Calculated properties

r2SCANh predicts that Mg28Cd2ZnGeO32 (space group I4/mmm) has a calculated E_g of 3.16 eV.
HSE06 hybrid DFT predicts that βII-Li2MnSiO4 has a calculated E_g of 4.88 eV.
r2SCAN+rVV10 gives Co2Ta4Se13 (space group C2/m) a calculated E_g of 0.00 eV.
r2SCAN meta-GGA gives ordered TiTa0.5Nb0.5 (space group Fm-3m) a calculated E_g of 0.00 eV.
HSE06 hybrid DFT gives corundum-type Ti2O3 a calculated E_g of 0.39 eV. Measurements on Ti2O3 (R-3c) find a band gap of 0.2 eV (corundum, approximate, semiconducting phase below 390 K).
r2SCAN meta-GGA predicts that Ag2CdSiTeS3 (space group Cm) has a calculated E_g of 0.96 eV.
HSE06 hybrid DFT predicts that Ho5V2O12 (space group C2/m) (remark: 4f levels left out) has a calculated E_g of 1.59 eV.
r2SCAN meta-GGA predicts that Ho6As5Br (space group C2/m) (remark: 4f levels left out) has a calculated E_g of 0.00 eV.